Computed values

Compound & Symmetry & System & Method & Remark & Result \\
\hline
Sc3In3Al2N8 & P3m1 & neutral vacancy on the Sc sublattice, 32 atoms per supercell, pure elements as reference & MACE-MPA-0+D3(BJ) (machine-learned potential) & - & formation enthalpy 8.31 eV \\
δ-WN & - & Ni incorporated on the W sublattice, substituted fraction x = 1/18 & PBEsol & - & substitution energy -1.04 eV \\
Zn3Se2Te & P31m & - & r2SCAN & - & mean atomic volume 24.6 Å³/atom \\
Mg14InSn & P4/mmm & neutral vacancy on the Mg sublattice (site 1 of 5), 32 atoms per supercell & PBEsol & doubtful & DOS near E_F (about ±0.4 eV) 0.398 states/eV per atom \\
MnFeGa12 & Amm2 & Si substituting for Ga (next to 1 Fe and 10 Ga), 1 in 24 & r2SCAN+SOC & doubtful: the cells may differ in a second way, such as a distortion that only some of them made, so their differences needn't come from the stated change & DOS near E_F (about ±0.4 eV) 0.327 states/eV per atom \\
IrGe4 & P3121 & Y substituting for Ir, 1 in 6 & rMS-RPBEl & - & DOS near E_F (about ±0.4 eV) 0.312 states/eV per atom \\
V2MoO6 & P4_2/mnm & (001) face, film thickness 8.2 Å & WC & - & work function 4.18 eV \\
YFeGe2 & R-3m & neutral vacancy on the Y sublattice, 32 atoms per supercell, pure elements as reference & HSE06 & not the ground state; doubtful: it includes the strain energy of another functional's geometry & formation enthalpy 2.33 eV \\
Hf3Ta2S5Se5 & P3m1 & neutral vacancy on the Hf sublattice (next to 3 S and 3 Se), 45 atoms per supercell & r2SCAN & - & DOS near E_F (about ±0.4 eV) 0.346 states/eV per atom \\
Y2Ni4SnGe3 & P-4m2 & neutral Ge-on-Ni antisite (site 2 of 3), 30-atom cell, from the pure elements & HSE06 & doubtful: it includes the strain energy of another functional's geometry & formation enthalpy 0.79 eV \\
W3MoCu2Al10 & P4/mmm & neutral vacancy on the W sublattice (next to 8 Al and 4 Cu), 32 atoms per supercell, pure elements as reference & r2SCAN & - & formation enthalpy 1.99 eV \\
RuIrCu & - & (101) film, about 10 Å thick & HSE06 & - & calculated energy band gap 0.00 eV \\
Mg3Nb6O11 & P-3m1 & Ca substituting for Mg (4-fold site), 1 in 6 & r2SCAN & doubtful & substitution energy -0.35 eV \\
V3S4 & P6_3/m & - & OFR2 & - & DOS near E_F (about ±0.4 eV) 0.551 states/eV per atom \\
TiAl5 & C2/m & (010) face, film thickness 4.3 Å & v2-sregTM & - & DOS near E_F (about ±0.2 eV) 0.431 states/eV per atom \\
Ru2Rh3CoAl6 & I4/mmm & neutral vacancy on the Rh sublattice (8-fold site), 24 atoms per supercell, pure elements as reference & PET-OMat-S (machine-learned potential) & - & formation enthalpy 2.68 eV \\